Calculated properties

gaseous GaMe2(acac), name: (acetylacetonato)dimethylgallium
functional: binary-encounter-Bethe (BEB) theory on G0W0 levels//ωB97X-D3(BJ)
remark: not checked against measurements
Maxwellian EII rate coefficient at kT_e = 2 eV: 5.9e-16 m³/s
Maxwellian EII rate coefficient at kT_e = 3 eV: 4.7e-15 m³/s
Maxwellian EII rate coefficient at kT_e = 5 eV: 3.1e-14 m³/s
Maxwellian EII rate coefficient at kT_e = 10 eV: 1.7e-13 m³/s

an uncharged 180° domain wall in an SnS-type monolayer of SnGeSe2 (Ge and Se above, Sn and Se below), started between two rows, two walls per 6 cells
functional: r2SCAN+rVV10
remark: not checked against measurements; the wall may be at a saddle, and functionals differ widely
domain wall energy (negative if stripe domains are favored): 107.09 meV/Å
maximum polar displacement within a domain as a fraction of the single-domain value: 0.98

single O atom inserted into amorphous Ta36Si14N50, individual cell, minimum-energy site, local environment: Ta at 2.09, 2.23, 2.26, 2.42 Å
functional: DFT-r2SCAN
remark: a most stable site has a host atom moved to another place, and a lower one may have been missed; a learned potential made the glass
lowest of the three O vibrational frequencies with host atoms fixed: 342 cm⁻¹
O vibrational frequency (host atoms fixed, middle of three modes): 348 cm⁻¹
vibration frequency of the stiffest of the three oxygen modes in a static host: 500 cm⁻¹

oxidative attack of Br2 on the Si–Si bond of Si(SiH3)(OH)2–SiH3 (a cluster representing silicon) in water, oxidation by a one-step mechanism, 1 mol dm⁻³ etchant, 3 explicit water molecules added
functional: ωB97M-V/SMD//B3LYP-D4
remark: this method missed its lab check
gas-phase electronic energy term in the Gibbs free energy barrier ΔG‡ at 25 °C: -5.7 kJ mol⁻¹
implicit solvation term in ΔG‡ (25 °C): 10.0 kJ mol⁻¹
zero-point vibrational energy (ZPVE) contribution to the Gibbs energy of activation at 25 °C: 8.0 kJ mol⁻¹
thermal enthalpy term in the activation free energy at 25 °C: -1.9 kJ mol⁻¹
-TΔS term in the Gibbs free energy barrier at 25 °C: 60.0 kJ mol⁻¹

amorphous In-Ga-Zn-O (In:Ga:Zn = 5:1:6), O atom (bonded to 2 In and 2 Zn; 2.67 Å from the defect) at interstitial H (charge -1; as H on metal; nearest metals Zn at 1.6 Å, In at 2.0 Å, Zn at 2.4 Å, Zn at 2.6 Å and Zn at 3.2 Å)
functional: DFT-r2SCAN
remark: not checked against measurements; a learned potential made the glass; usually not the lowest form at this charge; includes a lasting rearrangement of the glass; without the cell's charged background, about 0.2 eV higher per unit of positive charge; with the core hole its sign may differ
O 1s binding energy shift in the initial-state approximation, relative to the O mean in the pristine film: 0.32 eV
initial-state O 1s core-level shift (CLS) from the same atom's binding energy in the pristine structure: -0.10 eV

amorphous In-Ga-Zn-O (In:Ga:Zn = 1:4:1), O atom (bonded to 1 In, 1 Ga and 1 Zn; 2.89 Å from the defect) at an O vacancy (charge 0; the missing O was bonded to 1 In, 1 Ga and 2 Zn; nearest metals Zn at 1.7 Å, In at 1.7 Å, Zn at 1.8 Å, Ga at 2.4 Å and Ga at 3.6 Å)
functional: LAK on r2SCAN geometries
remark: such values missed their lab check; a learned potential made the glass
¹⁷O QCC (C_Q): 3.90 MHz

amorphous In-Zn oxide (In:Zn = 5:1), O atom (bonded to 4 In; 2.73 Å from the defect) at an O vacancy holding one H (charge +1; as H on metal; the missing O was bonded to 3 In and 1 Zn; nearest metals In at 2.1 Å, In at 2.2 Å, In at 2.6 Å, Zn at 3.3 Å and In at 3.4 Å)
functional: DFT-r2SCAN
remark: not checked against measurements; a learned potential made the glass; without the cell's charged background, about 0.2 eV higher per unit of positive charge; with the core hole its sign may differ
O 1s binding energy shift in the initial-state approximation, relative to the O mean in the pristine film: -0.23 eV
initial-state O 1s core-level shift (CLS) from the same atom's binding energy in the pristine structure: -0.04 eV

*Mo(PF3)4 → *Mo(PF3)3 + *PF3 on β-Mo2N(001) (Mo/N-terminated)
functional: rev-vdW-DF2
remark: this method puts whole depositions too far uphill
ΔrE for separately adsorbed species: -0.03 eV

4H-SiC in P63mc, Re dopant on a C site (Re_C), 4H, Re_C(k), q = +3, Re atom relaxed off-site
functional: DFT-PBEsol
remark: from a small supercell, whose images affect the defect strongly
length of each of the 2nd through 3rd shortest Re–C contacts, counting neighbors of Re and of its unrelaxed position: 2.48 Å
longitudinal force constant between Re and each of the 2nd to 3rd nearest C atoms neighboring it or its starting site: 1.9 eV/Å²
d(Re–Si) for the 4th closest Si atom among the neighbours of Re and of its initial site: 2.70 Å
radial force constant for the 4th shortest Re–Si contact (counting Si atoms neighbouring Re or its unrelaxed site): 2.1 eV/Å²

gaseous Rh(PF3)2, name: bis(trifluorophosphine)rhodium
functional: binary-encounter-Bethe (BEB) theory on G0W0 levels//ωB97X-D3(BJ)
remark: not checked against measurements
total electron-impact ionization cross section at 70 eV: 18.2 Å²
total electron-impact ionization cross section at 100 eV: 18.8 Å²
total electron-impact ionization cross section at 200 eV: 16.5 Å²
total electron-impact ionization cross section at 500 eV: 10.5 Å²
total electron-impact ionization cross section at 1000 eV: 6.63 Å²

H interstitial close to the Si(001)/Si2N2O interface, 5.6 Å on the Si side of interface 1, coordinated by 2 Si at charge +1 and by 1 Si at charge -1
functional: TASK
remark: one site in one model; a metastable level in HSE06; its depth differs with its charge; the same calculation in HSE06 missed its lab check
Fermi energy relative to the Si VBM at which charge states 0 and -1 are equally stable: 0.53 eV

amorphous In-Ga oxide (In:Ga = 2:1), O atom (bonded to 3 In and 1 Ga; 2.75 Å from the defect) at an O vacancy (charge +2; the missing O was bonded to 4 In; nearest metals In at 2.3 Å, In at 2.4 Å, In at 2.5 Å, In at 2.8 Å and In at 3.0 Å)
functional: HSE06 on r2SCAN geometries
remark: such values missed their lab check; a learned potential made the glass
¹⁷O QCC (C_Q): -2.71 MHz

MgCl2 bulk phase in R-3m, etch reaction MgCl2(s) + 2 Hdmae(g) → Mg(dmae)2(g) + 2 HCl(g) (dmae = 2-dimethylaminoethoxide)
functional: RPBE//r2SCAN+rVV10
remark: only r2SCAN+rVV10 has a lab check's verdict
overall reaction energy, normalised to the number of atoms removed: 2.24 eV

V2N in P-31m, dissolved Os, rich limits set by the pure elements or spontaneous vacancies, ignoring other compounds
functional: PBEsol on r2SCAN geometries
remark: not checked against measurements
Q_int (equilibrium, V-rich, from the most stable site): 5.32 eV
Q_int (equilibrium, N-rich, from the most stable site): 7.01 eV

bare Ta(110) surface, reaction WF5* → WF4* + F* (further dissociation; following WF6 → WF5* + F*; the grafted W is bonded to four Ta of the surface), 1.23 nm² surface cell
functional: r2SCAN+rVV10
remark: the starting surface has a lower form
Bader charge of reacting Ta (TS): 0.18 e
Bader charge of reacting W (TS): 1.39 e
Bader charge of reacting F (TS): -0.76 e

SiH2Cl2 on the bare Si(111) (2×2) adatom–rest-atom surface, molecular adsorbate, areal density 0.65 nm⁻²
functional: r2SCAN+rVV10
remark: this method missed its lab check; at best metastable, as a reacted form is lower in r2SCAN+rVV10
ΔE_ads (negative means binding): -0.40 eV